{"compound": "Sc3S2", "space_group": "R-3m", "method": "r2SCAN-L", "N(E) within ~0.2 eV of EF [states/eV per atom]": 0.909}
{"compound": "Mg9GaSn2", "space_group": "P4/mmm", "system": "Al_Sn defect, sublattice concentration 1/8", "method": "r2SCAN", "unit-cell parameter a [Å]": 4.396, "c-axis lattice parameter [Å]": 13.24, "mean dopant–neighbour distance over the 12 closest atoms [Å]": 3.093, "atomic volume change ΔΩ/Ω0 [%]": -0.493}
{"compound": "monoclinic Rb2KYF6", "system": "K_i (q = 0) defect, 40 atoms per supercell", "method": "r2SCAN", "remark": "doubtful", "total magnetization of the cell [Bohr magnetons]": 0.442, "maximum atom-resolved spin moment [Bohr magnetons]": 0.033}
{"compound": "Au2In (100)", "space_group": "Cmc21", "system": "6.6 Å slab", "method": "r2SCAN", "remark": "doubtful: the cells may differ in a second way, such as a distortion that only some of them made, so their differences needn't come from the stated change", "electron work function [eV]": 4.54}
{"compound": "HfTiAuCu (110)", "space_group": "P4mm", "system": "11.6 Å slab", "method": "HSE06", "calculated bandgap [eV]": 0.00}
{"compound": "TaMo2S3Se3", "space_group": "Cm", "system": "atomically thin sheet, 1-layer slab", "method": "r2SCAN+D3(BJ)", "remark": "doubtful", "electron work function [eV]": 5.68}
{"compound": "AgAl6", "space_group": "R-3m", "method": "HSE06", "N(E) within ~0.4 eV of EF [states/eV per atom]": 0.292}
{"compound": "Ti4GaC2", "space_group": "Cmcm", "system": "V_Ti (q = 0) defect (4-fold site), 42 atoms per supercell", "method": "HSE06", "N(E) within ~0.4 eV of EF [states/eV per atom]": 0.363}
{"compound": "RhTeCl", "space_group": "C2/m", "method": "rVV10", "directionally averaged hole effective mass (harmonic mean) [m_e]": 0.979}
{"compound": "Rb2LiVS4", "space_group": "Fddd", "method": "r2SCAN", "calculated bandgap [eV]": 1.84}
{"compound": "La2Pt3HfGe4", "space_group": "C222", "method": "r2SCAN", "unit-cell parameter a [Å]": 6.106, "b [Å]": 6.108, "c-axis lattice parameter [Å]": 10.85}
{"compound": "Rb2CaCl2I2 (100)", "space_group": "I4/mmm", "system": "13.3 Å slab", "method": "r2SCAN+SOC", "remark": "doubtful: it includes the strain energy of another functional's geometry", "surface energy per unit area [J m⁻²]": 0.21}
{"compound": "Zn2Al3GaSe8", "space_group": "R-3m", "method": "MACE-MPA-0+D3(BJ) (machine-learned potential)", "bulk modulus B0 [GPa]": 79}
{"compound": "Ba3W2O9", "space_group": "R-3c", "system": "Rb_Ba defect, sublattice concentration 1/6", "method": "WC", "total magnetization of the cell [Bohr magnetons]": 1, "maximum atom-resolved spin moment [Bohr magnetons]": 0.603}
{"compound": "MnIr3 (111)", "space_group": "Pm-3m", "system": "8.7 Å slab", "method": "r2SCAN+rVV10", "remark": "doubtful: it includes the strain energy of another functional's geometry", "surface energy per unit area [J m⁻²]": 2.73}
{"compound": "Mg2Cd3S5", "space_group": "Imm2", "method": "mTASK", "calculated minimum direct band gap [eV]": 3.718}
{"compound": "LiLa2FeO6", "space_group": "R-3", "system": "Mo_Fe defect, sublattice concentration 1/4", "method": "PBEsol", "remark": "not the ground state", "ΔE_sub [eV]": -3.38}
{"compound": "Mn4CrO8", "space_group": "C2/m", "system": "Mn_i (q = 0) defect, 26 atoms per supercell", "method": "PBEsol", "remark": "not the ground state", "N(E) within ~0.4 eV of EF [states/eV per atom]": 0.468, "spin polarization P close to the Fermi level [%]": -50.15, "total magnetization of the cell [Bohr magnetons]": 35.26, "maximum atom-resolved spin moment [Bohr magnetons]": 3.826}
{"compound": "TaNi4Cu", "space_group": "F-43m", "system": "C_i (q = 0) defect, 24-atom simulation cell, with respect to the elemental phases", "method": "OFR2", "remark": "doubtful: it includes the strain energy of another functional's geometry", "formation enthalpy [eV]": 2.00}
{"compound": "MoSi2-type Ti2Pd", "space_group": "I4/mmm", "system": "W substituting for Pd, 11.1% W", "method": "PBEsol", "N(E) within ~0.4 eV of EF [states/eV per atom]": 0.830}
{"compound": "Co8Pt", "space_group": "I4/mmm", "system": "neutral Co vacancy (next to 11 Co and 1 Pt), 27-atom cell", "method": "HSE06", "remark": "doubtful: the cells may be in different spin or electronic states, so their differences needn't come from the stated change", "N(E) within ~0.4 eV of EF [states/eV per atom]": 0.281, "spin polarization P close to the Fermi level [%]": -34.59, "total magnetization of the cell [Bohr magnetons]": 46.34, "maximum atom-resolved spin moment [Bohr magnetons]": 2.185}
{"compound": "NbW4Mo", "space_group": "Amm2", "method": "PET-MAD-S 1.6 (machine-learned potential)", "shear modulus (VRH average) [GPa]": 107.7, "VRH Young's modulus [GPa]": 275.0, "Poisson's ratio from the Hill-averaged bulk and shear moduli": 0.277, "longitudinal sound velocity vl (polycrystalline) [km/s]": 4.705, "transverse acoustic velocity vT in polycrystalline form [km/s]": 2.614, "ΘD (elastic) [K]": 342.3}
{"compound": "SrNiH6", "space_group": "R-3m", "system": "V_H (q = 0) defect, 32-atom simulation cell, with respect to the elemental phases", "method": "r2SCAN", "formation enthalpy [eV]": 0.78}
{"compound": "MgNi6Ga8", "space_group": "R-3", "system": "(10-11) surface, 11.2 Å film", "method": "HSE06", "electron work function [eV]": 4.47}
{"compound": "Ta5W4Ru", "space_group": "P4/mmm", "system": "(110) surface, 6.8 Å film", "method": "HSE06", "N(E) within ~0.2 eV of EF [states/eV per atom]": 0.799}
{"compound": "Zr5Ag", "space_group": "P4/mmm", "method": "PBEsol", "remark": "without LO-TO splitting", "top zone-centre optical mode [cm-1]": 196}
{"compound": "CaPdBN", "space_group": "P4/nmm", "system": "C_N defect, sublattice concentration 1/8", "method": "rev-vdW-DF2", "calculated ε(lowest unoccupied) − ε(highest occupied) [eV]": 0.000}
{"compound": "Ca2Ni3ZnSi4", "space_group": "C222", "system": "Pd substituting for Ni (4-fold site), 1 in 9", "method": "HSE06", "N(E) within ~0.4 eV of EF [states/eV per atom]": 0.323}
{"compound": "stannite Zn2CuGaS4", "method": "HSE12s", "directionally averaged hole effective mass (harmonic mean) [m_e]": 0.574}
{"compound": "zeta-Cu10Sn3", "space_group": "P63/m", "system": "Ag_Cu defect (site 2 of 4), sublattice concentration 1/20", "method": "HSEsol", "N(E) within ~0.4 eV of EF [states/eV per atom]": 0.174}
{"compound": "TiMo3Te8", "space_group": "Cm", "method": "LDA", "N(E) within ~0.4 eV of EF [states/eV per atom]": 0.471}
{"compound": "TaCrGaC", "space_group": "P-3m1", "method": "r2SCAN+rVV10", "calculated bandgap [eV]": 0.00}